| compound | space group | case | functional | remark | result |
|---|---|---|---|---|---|
| monoclinic zirconium oxide | No. 14 | La-C pair (La_Zr–C_O), charge 0, at a 4-fold site of O, C1 symmetry, local vibrational mode: the 2nd highest of 2, an asymmetric Zr-C-Zr stretch | DFT-r2SCAN | its lab check passed, but had no case like this; may lie within the host's longitudinal optical band | harmonic vibrational wavenumber 817 cm-1 |
| C | Fd-3m | Be on C's site next to O on C's site, charge -1, spin 1/2, about Cs symmetry, nucleus: C with 4 C at 1.53 to 1.55 Å, 2.33 Å from the atom with the most spin | r2SCAN on HSE06 geometries | - | ∫(ρ↑ − ρ↓) dV over the atom's Voronoi cell 0.034 electrons |
| TaN | P-62m | interstitial P, P takes a site of N and pushes that atom out, under 1 bar of P2, if no compound forms | RPBE on rescaled r2SCAN geometries | not checked against measurements; the small cell strains the interstitial, raising its energy | log10 of the phosphorus solubility (atoms per host atom) at 100 °C -57.3; log10 of the phosphorus solubility (atoms per host atom) at 400 °C -33.9; log10 of the phosphorus solubility (atoms per host atom) at 800 °C -23.0 |
| reaction Si2H6* → 2 SiH3* on Ru/Si-terminated CsCl-type RuSi(110) precovered with 3.1 PF3 per nm² | - | 0.97 nm² surface supercell | harmonic transition-state theory on rev-vdW-DF2 | this method missed its lab check on clean surfaces' barriers; an adsorbate has partly split; it may split as it lands; the barrier may be too low, as DFT didn't follow the whole path | log₁₀ of the forward rate constant kf (s⁻¹) at 200 °C 2.5; log₁₀ of the forward rate constant kf (s⁻¹) at 300 °C 4.2; log₁₀ of the forward rate constant kf (s⁻¹) at 400 °C 5.5 |
| atomic H adsorbed on Ni-terminated δ-Ni2Si(100) (axes b < a < c) precovered with 22.9 Ni per nm² | - | 1.05 nm² surface supercell | RPBE//rev-vdW-DF2 | the same calculation in rev-vdW-DF2 missed its lab check on clean surfaces | formation energy E_f with respect to gaseous H2 -0.32 eV; shift in adsorption energy vs. the clean surface (positive if weaker) -0.14 eV |
| atomic Si adsorbed on Si-terminated TaSi2(10-12) precovered with 11.8 Si per nm² | - | 1.53 nm² surface supercell | r2SCAN+rVV10//rev-vdW-DF2 | the same calculation in rev-vdW-DF2 missed its lab check on clean surfaces; the surface itself rearranges | ΔE_form (ref. SiH4(g) and H2(g)) -0.15 eV; shift in adsorption energy vs. the clean surface (positive if weaker) 0.11 eV |
| Cl-terminated Ge(001)-(2×1) except at the reaction site | - | reaction GaCl3(g) → GaCl2* + Cl* (dissociative adsorption) at the two atoms of one dimer (bare Ge and bare Ge), surface cell area 2.56 nm² | rev-vdW-DF2//r2SCAN+rVV10 | r2SCAN+rVV10 missed its lab check on barriers; a higher saddle may lie on the way; a lower path may exist; the saddle covers only a later part of the step; the saddle covers only part of the step | energy barrier of the reverse step 0.09 eV |
| Ru (ruthenium metal) | No. 194 | unsupported 0.68-nm-thick nanosheet with (11-20) faces, made, 5 atomic layers thick, top surface covered by an ordered oxygen overlayer at 5 atoms nm⁻² | DFT-r2SCAN | not checked against measurements; magnetic here, unlike the bulk, perhaps spuriously | [E(slab + n O) − E(slab) − (n/2) E(O2)]/n without ZPE -2.60 eV |
| otherwise clean InSb(110) surface | - | reaction C2H5* + H* → C2H6(g) (recombinative desorption) at two top atoms that face each other across a trough (In-C2H5 and Sb-H), surface cell area 1.80 nm² | r2SCAN+rVV10 | - | ZPVE correction to the activation barrier -0.05 eV; zero-point vibrational contribution to the energy of reaction to the separated products 0.11 eV |
| a single Si adatom on monolayer 1T-ZrS2 | - | - | HSE06//r2SCAN+rVV10 | the same calculation in r2SCAN+rVV10 missed its lab check on barriers; the program warned about an electronic state; may depend on the cell and k-mesh | minimum activation energy for surface diffusion by hopping 0.582 eV |
| CuAu-I ordered InGaAs2 | P-4m2 | Sn on In's site next to Zn on Ga's site, In and Ga in alternate (001) planes (the real alloy is mostly random), charge 0, atom: Sn with 4 As at 2.60 to 2.63 Å, part of the defect | r2SCAN ΔSCF | such values missed their lab check, which had only other elements; one k-point can split like atoms by about 0.3 eV | Sn 3d XPS chemical shift vs. Sn on the In site (q = +1) -0.25 eV; initial-state term of ΔEB(Sn 3d) (reference: Sn on the In site, defect charge +1) -0.25 eV; final-state screening term in ΔEB(Sn 3d) relative to Sn_In(q = +1) 0.00 eV |
| GaN(0001) with 75% OH and 25% H2O on the top-layer Ga sites | - | C atom (in C5H16NSi, which has no bond to the surface; bonded to 3 H and Si; C-Si 1.87 Å) of reacted SiMe3(NMe2) (turned into C5H16NSi (with H from the slab, with no bond to the surface)), coverage 0.95 × 10¹⁴ cm⁻² | HSE06 ΔSCF on r2SCAN+rVV10 geometries | not checked against measurements; the slab has an unscreened polarization field; the surface is metastable, as it has a lower form; other products may be lower | EB(C 1s) − EB(C 1s of C bonded to 3 H and one Si in SiMe3(NMe2) gas) 1.14 eV |
| first transition state in the aqueous cleavage of the Ge-Ge bond of Ge(GeH3)3-GeH3 (a cluster model of germanium) by water (helped by NH3) | - | 3 further explicit waters, etchant at 1 mol/L, direct path with no adduct; at this point: Ge-O forms, Ge-Ge breaks and 2 H transfers | ωB97M-V/SMD//B3LYP-D4 | - | bond order (Wiberg) of the Ge–Ge linkage to the departing fragment 0.60; net atomic charge of the germanium centre from intrinsic atomic orbitals 0.22 e; IAO partial charge of the leaving germanium atom -0.10 e; WBI(Ge–O, forming) 0.35 |
| Nb4N3 | No. 139 | vacancy-mediated migration of Na, substituting for Nb, as a complex with a vacant Nb site | PBEsol on r2SCAN geometries | not checked against measurements | impurity–vacancy binding energy (positive if attractive) -0.03 eV |
| the reaction AlH3(N(CH3)3)* → AlH2(N(CH3)3)* + H* on Al-terminated θ-CuAl2(001) precovered with 2.2 hfac per nm² | - | 1.83 nm² cell, hfac: hexafluoroacetylacetonate | RPBE//rev-vdW-DF2 | the layer has a lower arrangement that the search missed; counts from the reactant's rearranged layer; the top may be too high, as its layer is in a higher form than the reactant's; the search may have missed a lower arrangement of the layer | Ea,app (from the gas-phase reactant) 0.06 eV |
| (10-14) MgCl2 surface | - | reaction Mg* + 2 Cl* + 2 CH3COOH(g) → Mg vacancy + Mg(CH3COO)2(g) + 2 HCl(g) at a top Mg atom (originally bonded to 5 Cl), surface unit cell of 1.56 nm² | r2SCAN+rVV10 | this method missed its lab check on which materials etch | ΔE_overall per atom removed 2.87 eV |
| otherwise H-covered Si(110) | - | band of the Si-O stretch of OH bonded to Si (mixed with the bend of OH bonded to Si; motion of the slab's own bonds; one mode per cell) at the reacting site after the step H2O(g) → OH* + H* (at two bonded surface atoms (bare Si and bare Si)), 1.3 nm² cell | DFT-PBEsol | the product may have lower forms | mean length of the bonds involved in the stretch 1.672 angstrom |
| amorphous In-Zn oxide (In:Zn = 1:1) | - | O atom (bonded to 3 In and 1 Zn; 2.93 Å from the defect) at an O vacancy holding one H (charge +1; as H on metal; the missing O was bonded to 2 In and 2 Zn; nearest metals Zn at 1.9 Å, In at 2.1 Å, Zn at 2.6 Å, In at 3.0 Å and In at 3.6 Å) | DFT-r2SCAN | not checked against measurements; a learned potential made the glass; without the cell's charged background, about 0.2 eV higher per unit of positive charge; with the core hole its sign may differ | initial-state O 1s core-level binding energy shift relative to the O average in the defect-free film 0.01 eV; ΔEB(O 1s, initial state) with respect to the same site in the defect-free cell 0.03 eV |
| amorphous In-Zn oxide (In:Zn = 1:3) | - | O atom (bonded to 1 In and 3 Zn; 2.77 Å from the defect) at an O vacancy (charge 0; the missing O was bonded to 4 Zn; nearest metals Zn at 1.2 Å, Zn at 1.5 Å, Zn at 2.6 Å, Zn at 3.0 Å and Zn at 3.0 Å) | DFT-r2SCAN | such values missed their lab check; a learned potential made the glass; it may ionize in a larger cell; includes a lasting rearrangement of the glass | ¹⁷O NMR quadrupolar coupling parameter C_Q 2.80 MHz; EFG asymmetry parameter η 0.33 |
| ZrF4 (β polymorph), (100) surface | - | ligand transfer F* + SiCl3(CH3) → Cl* + SiFCl2(CH3), which hands Cl to a top Zr atom (originally bonded to 6 F), surface unit cell of 1.54 nm² | transition-state theory on r2SCAN+rVV10 | this method missed its lab check on barriers | log10 of the pseudo-first-order rate constant in s⁻¹ per free site, from the gas at 1 Torr and 150 °C -3.0; log10 of the pseudo-first-order rate constant in s⁻¹ per free site, from the gas at 1 Torr and 250 °C -2.4; log10 of the pseudo-first-order rate constant in s⁻¹ per free site, from the gas at 1 Torr and 350 °C -2.0; log10 of the first-order rate constant in s⁻¹ for reaction of the adsorbed reactant at 150 °C 1.5; log10 of the first-order rate constant in s⁻¹ for reaction of the adsorbed reactant at 250 °C 3.5; log10 of the first-order rate constant in s⁻¹ for reaction of the adsorbed reactant at 350 °C 4.8 |
| gaseous TaCl4(OCH2CF3) | - | name: tetrachloro(2,2,2-trifluoroethoxo)tantalum | binary-encounter-Bethe (BEB) theory on G0W0 levels//ωB97X-D3(BJ) | not checked against measurements | total cross section for ionization by electron impact at 100 eV 25.6 Å²; total cross section for ionization by electron impact at 200 eV 21.0 Å²; total cross section for ionization by electron impact at 500 eV 12.7 Å²; total cross section for ionization by electron impact at 1000 eV 7.80 Å² |
| Ti3SiC2 | P63/mmc | La migration by the vacancy mechanism, on Si's site, paired with a vacancy of Si | DFT-r2SCAN | - | QTAIM charge of La in the ground-state configuration 0.17 e; local magnetic moment on La in the most stable configuration 0 μ_B; relaxation volume in the lowest-energy state 13.8 Å3; shortest La–Ti interatomic distance in the most stable configuration 2.52 angstrom; shortest La–Si interatomic distance in the most stable configuration 3.03 angstrom |
| TMS-functionalized amorphous SiO2 with 2.1 O-TMS groups/nm² and 2.1 OH groups/nm² | - | etch step (*O)3Si(OH) + HF(g) + NH3(g) → (*O)2SiF(OH) + *OH + NH3(g) (HF breaking the Si-O back bond, with NH3 as the proton's relay), at the silicon atom originally bound to oxygen at 1.60, 1.61, 1.62 and 1.65 Å, with the 1.61 Å bond being cleaved, 1.45 nm² slab model | HSE06-D3(BJ)//r2SCAN+rVV10 | r2SCAN+rVV10 missed its lab check on barriers; a better way to the gas may need less; a lower path may exist; a proton is already shared or passed in the adsorbed state; one patch of a glass that a learned potential made; one site of one small amorphous model | overall activation energy (maximum energy rise from any state to any later state, desorption included) 2.26 eV |
| GaAs (gallium(III) arsenide) | No. 216 | C substituting for Ga at the As-core vacancy-type Frank partial dislocation, 1/3⟨111⟩ partial dislocation, line along ⟨110⟩, fault in the (111) plane, core configuration of lowest energy found, periodic images of the defect 16.0 Å apart along the line | dielectric-dependent r2SCAN hybrid on r2SCAN geometries | the same calculation in r2SCAN missed its lab check in Si; the clean core has a lower form, which was corrected for | dislocation binding energy with the Fermi level at the middle of the band gap, positive if attractive, defect charge +1 in the bulk and 0 at the dislocation core 1.34 eV |